Calculated properties

[r2SCAN on HSE06 geometries] rutile SnO2 (space group P42/mnm), N on O's site, charge +3, spin 1, about C1 symmetry, nucleus: Sn with 6 O at 1.98 to 2.31 Å, 2.99 Å from the atom with the most spin (remark: this charge is never the stable one; the isotropic part lacks core polarization): isotropic ¹¹⁹Sn hyperfine coupling constant A_iso = -91.7 MHz, axial component b of the tin-119 hyperfine tensor (A∥ = A_iso + 2b) = -9.18 MHz